Simulation summary

We ran band alignment in G0W0 (on r2SCAN's bands) on the (0001) facet of rhombohedral Cs$_{6}$ZnAs$_{2}$Se (R$\bar{3}$m) and found that its G0W0 ionization potential is 3.01 eV and its E$_{vac}$ − E$_{CBM}$ (G0W0, most stable face) is 1.01 eV.
We ran r2SCAN+U on rhombohedral copper ruthenium oxide CuRu$_{3}$O$_{12}$ (R3c) (remark: the magnetic order is undecided) and found that its net spin moment is 0.06 μB/atom.
We ran r2SCAN+rVV10 on the (0001) facet of trigonal calcium magnesium tungsten nitride CaMgW$_{2}$N$_{4}$ (P$\bar{3}$m1) and found that its surface energy per unit area is 2.10 J/m2.
When tetragonal lithium silver gold fluoride Li$_{7}$Ag$_{32}$AuF$_{40}$ (P4) is calculated with r²SCAN, the D$_{calc}$ is 7.12 g/cm3, the E$_{hull}$ (compound itself excluded from the hull) is 36 meV/atom, the E$_{coh}$ per atom is 3.24 eV/atom and the total density of states (TDOS) at E$_{F}$ is 0.04 per eV per atom.
We ran r2SCAN+rVV10 on the (01$\bar{1}$2) facet of rhombohedral Mg$_{4}$As$_{2}$O (R$\bar{3}$) (remark: may be polar) and found that its surface energy per unit area is 0.87 J/m2.
We ran HSE06 on monoclinic K$_{4}$Cu$_{2}$Te$_{2}$S (C2/c) and found that its calculated direct gap E$_{g}$^dir is 3.08 eV.
We ran r²SCAN on Sr12GdBi11Cu12S36 (Pm) and found that its mean atomic volume is 22.7 Å³/atom.
When the (4-3-11) surface of Zr3Pt4 (R-3) is calculated with r²SCAN (remark: perhaps lowered by a distortion), the surface energy per unit area is 1.71 J/m2.
When CaSiN2 (P212121) is calculated with r²SCAN, the shear elastic modulus is 88 GPa and the elastic modulus (E) is 218 GPa.
When Sr15SnW8O40 (P1) is calculated with r²SCAN, the bulk modulus B is 85 GPa.
We ran r²SCAN on NaCd2Ta2N5 (Cmc21) and found that its D$_{calc}$ is 7.34 g/cm3, its E$_{hull}$ (compound itself excluded from the hull) is 88 meV/atom and its E$_{coh}$ per atom is 5.01 eV/atom.
When rock-salt ScN is calculated with GGA-PBEsol, the shear elastic modulus is 167 GPa and the elastic modulus (E) is 398 GPa.
When trigonal Ti$_{19}$AsS$_{36}$ (P$\bar{3}$m1) is calculated with r²SCAN, the net spin moment is 0.00 μB/atom.
When orthorhombic AlSiCN (Pmn2$_{1}$) is calculated with r²SCAN, the formation energy from the elements is -0.93 eV/atom.
When the (0001) facet of rhombohedral BiSb$_{2}$Te$_{4}$ (R$\bar{3}$m) is calculated with RPBE, the ΔE_CO* (RPBE) is -0.01 eV, the ΔE_COOH* (RPBE) is 0.08 eV and the DFT-RPBE adsorption energy of CO relative to that of COOH is -0.09 eV.
When MgGaAlO4 (P4122) is calculated with HSE06, the calculated direct gap E$_{g}$^dir is 5.58 eV and the calculated band gap including spin-orbit coupling is 5.57 eV.
When the (311) surface of CdRh2S4 (Fd-3m) is calculated with r²SCAN (remark: may be polar), the surface energy per unit area is 1.03 J/m2.
When Mn2NbO6Y (R3, #146) is calculated with HSE06, the calculated direct gap E$_{g}$^dir is 3.63 eV and the calculated band gap including spin-orbit coupling is 3.60 eV.
When tetragonal silver beryllium tin oxide Ag$_{2}$BeSnO$_{4}$ (I$\bar{4}$) is calculated with r2SCAN+rVV10, the net spin moment is 0.00 μB/atom.
When K2W2O7 (Cmc21) is calculated with r²SCAN, the formation energy from the elements is -2.39 eV/atom.
When the (10$\bar{1}$4) facet of rhombohedral intermetallic AgAu$_{3}$Bi$_{2}$ (R$\bar{3}$m) is calculated with r2SCAN+rVV10, the surface energy per unit area is 0.94 J/m2.
We ran HSE06 on orthorhombic bismuth aluminum oxide BiAlO$_{3}$ (Pmc2$_{1}$) and found that its calculated direct gap E$_{g}$^dir is 4.02 eV.
When orthorhombic sodium bismuth sulfide NaBiS$_{2}$ (Fdd2) is calculated with r2SCAN+rVV10, the net spin moment is 0.00 μB/atom.
We ran PBEsol+U+V on orthorhombic manganese titanium oxide Mn$_{2}$TiO$_{5}$ (Cmcm) (element: Mn) and found that its average U value from linear response theory is 7.12 eV, its metal–ligand Hubbard ⟨V⟩ (LR) is 1.19 eV and its d-orbital contribution to the valence band maximum from PBEsol+U+V is 20 %.